Within CCSD(T)//ωB97X-D3(BJ), the gas-phase dissociation SnMeI → SnMe + I (remark: not checked against measurements) is found to have a BDE at 0 K of 2.74 eV. Within r2SCAN-D4//ωB97X-D3(BJ), the reaction CoF2Cl(g) → CoFCl(g) + F(g) (remark: not checked against measurements) is found to have a BDE at 0 K of 3.71 eV. the gas-phase dissociation Ru(CO)5 → Ru(CO)4 + CO was studied in B2GP-PLYP-D3(BJ)//ωB97X-D3(BJ) (remark: not checked against measurements), where its BDE at 0 K equals 1.43 eV. Within B2GP-PLYP-D3(BJ)//ωB97X-D3(BJ), the reaction CH2Br(g) → CH2(g) + Br(g) (remark: not checked against measurements) is found to have a BDE at 0 K of 3.33 eV. S2Cl2 → SCl + SCl (gas phase) (parent molecule: disulfur dichloride) was studied in CCSD(T)//ωB97X-D3(BJ) (remark: not checked against measurements), where its BDE at 0 K equals 2.59 eV. Within PBE0-D3(BJ)//ωB97X-D3(BJ), the gas-phase dissociation GeMe(CF3) → GeMe + CF3 (remark: not checked against measurements) is found to have a BDE at 0 K of 2.65 eV. Within ωB97M-V//ωB97X-D3(BJ), the unimolecular gas-phase decomposition of CrO2(OH)2 to CrO2(OH) + OH (remark: not checked against measurements; unsure, as CCSD(T) disagrees; the double hybrid and the other functionals disagree) is found to have a BDE at 0 K of 3.19 eV. the reaction TiI3(g) → TiI2(g) + I(g) was studied in r2SCAN-D4//ωB97X-D3(BJ) (remark: not checked against measurements), where its BDE at 0 K equals 3.11 eV. the gas-phase dissociation GaH(OEt) → Ga(OEt) + H was studied in CCSD(T)//ωB97X-D3(BJ) (remark: not checked against measurements), where its BDE at 0 K equals 1.02 eV. Within PBE0-D3(BJ)//ωB97X-D3(BJ), the gas-phase dissociation PhNMe2 → C7H8N (SMILES C[N]c1ccccc1) + CH3 (parent molecule: N,N-dimethylaniline) (remark: not checked against measurements) is found to have a BDE at 0 K of 2.90 eV. Within r2SCAN-D4//ωB97X-D3(BJ), the gas-phase dissociation AcOH → HOCO + CH3 (parent molecule: acetic acid) (remark: not checked against measurements) is found to have a BDE at 0 K of 3.77 eV. the reaction PdF2(g) → PdF(g) + F(g) was studied in r2SCAN-D4//ωB97X-D3(BJ) (remark: not checked against measurements; a ground state's spin is unsure), where its BDE at 0 K equals 3.50 eV. the gas-phase dissociation SiH2(NHtBu) → SiH(NHtBu) + H was studied in PBE0-D3(BJ)//ωB97X-D3(BJ) (remark: not checked against measurements), where its BDE at 0 K equals 2.21 eV. Within PBE0-D3(BJ)//ωB97X-D3(BJ), the unimolecular gas-phase decomposition of ZrCl3(OAc) to ZrCl3 + OAc (remark: not checked against measurements) is found to have a BDE at 0 K of 5.10 eV. the gas-phase dissociation MoO2MeCl → MoO2Cl + CH3 was studied in B2GP-PLYP-D3(BJ)//ωB97X-D3(BJ) (remark: not checked against measurements), where its BDE at 0 K equals 3.04 eV. the gas-phase dissociation TiCl3(OMe) → TiCl2(OMe) + Cl was studied in PBE0-D3(BJ)//ωB97X-D3(BJ) (remark: not checked against measurements), where its BDE at 0 K equals 3.95 eV. Within ωB97M-V//ωB97X-D3(BJ), the reaction ReCl5(g) → ReCl4(g) + Cl(g) (remark: not checked against measurements) is found to have a BDE at 0 K of 2.54 eV. the reaction NbI3(g) → NbI2(g) + I(g) was studied in ωB97M-V//ωB97X-D3(BJ) (remark: not checked against measurements), where its BDE at 0 K equals 2.83 eV. Within r2SCAN-D4//ωB97X-D3(BJ), the gas-phase dissociation InCl2(NiPr2) → InCl(NiPr2) + Cl (remark: not checked against measurements) is found to have a BDE at 0 K of 3.62 eV. Within ωB97M-V//ωB97X-D3(BJ), the gas-phase dissociation HfCp2Cl → HfCp2 + Cl (remark: not checked against measurements; a ground state's spin is unsure) is found to have a BDE at 0 K of 5.51 eV. the reaction InCl(PH3)(g) → In(PH3)(g) + Cl(g) was studied in ωB97M-V//ωB97X-D3(BJ) (remark: not checked against measurements), where its BDE at 0 K equals 4.54 eV. Within ωB97M-V//ωB97X-D3(BJ), the gas-phase dissociation Mg(OEt) → Mg + OEt (remark: not checked against measurements; unsure, as CCSD(T) disagrees; a structure keeps a stray imaginary mode) is found to have a BDE at 0 K of 2.20 eV. the gas-phase dissociation ZnMe(OSiMe3) → ZnMe + OSiMe3 was studied in ωB97M-V//ωB97X-D3(BJ) (remark: not checked against measurements), where its BDE at 0 K equals 4.60 eV. Within PBE0-D3(BJ)//ωB97X-D3(BJ), the gas-phase dissociation SnCl3(NHtBu) → SnCl2(NHtBu) + Cl (remark: not checked against measurements) is found to have a BDE at 0 K of 3.48 eV. the gas-phase dissociation Sn(tBu)(NMe2)3 → Sn(NMe2)3 + tBu was studied in B2GP-PLYP-D3(BJ)//ωB97X-D3(BJ) (remark: not checked against measurements), where its BDE at 0 K equals 2.24 eV. the unimolecular gas-phase decomposition of Os(OH)4 to Os(OH)3 + OH was studied in ωB97M-V//ωB97X-D3(BJ) (remark: not checked against measurements; a ground state's spin is unsure), where its BDE at 0 K equals 3.08 eV. Within r2SCAN-D4//ωB97X-D3(BJ), the reaction ReO3(NH2)(g) → ReO2(NH2)(g) + O(g) (remark: not checked against measurements) is found to have a BDE at 0 K of 6.27 eV. Within r2SCAN-D4//ωB97X-D3(BJ), vapor-phase Ge(CF3) splitting into one germanium atom and CF3 (remark: not checked against measurements; an atom's spin-orbit lowering may be too small) is found to have a BDE at 0 K of 2.45 eV. Within ωB97M-V//ωB97X-D3(BJ), the gas-phase dissociation HfCl4(SMe2) → HfCl3(SMe2) + Cl (remark: not checked against measurements) is found to have a BDE at 0 K of 5.14 eV. the gas-phase dissociation InMe(NH3) → InMe + NH3 was studied in CCSD(T)//ωB97X-D3(BJ) (remark: not checked against measurements), where its BDE at 0 K equals 0.31 eV. Within B2GP-PLYP-D3(BJ)//ωB97X-D3(BJ), the Co–O bond in gas-phase CoO (remark: not checked against measurements; spin-contaminated) is found to have a BDE at 0 K of 3.36 eV. the gas-phase dissociation RhCp(C2Me2)(CO) → Rh(C2Me2)(CO) + Cp (C2Me2: 2-butyne) was studied in ωB97M-V//ωB97X-D3(BJ) (remark: not checked against measurements), where its BDE at 0 K equals 3.36 eV.